DFT results

crystal & symmetry & system & functional & result \\
\hline
perovskite KZnF3 & Pm-3m & -2% uniaxial strain along [001] & PBEsol & calculated direct gap E_g,dir 5.512 eV \\
HfSnS2Se2 & P3m1 & -2.25% uniaxial strain along [11-20] & r²SCAN+D3(BJ) & calculated direct gap E_g,dir 1.607 eV \\
Na2La2Si3O10 & No. 139 & - & B3LYP & calculated bandgap energy 4.83 eV \\
SbBP2 & No. 156 & - & PBE+D3(BJ) & volume 16.6 Å3/atom \\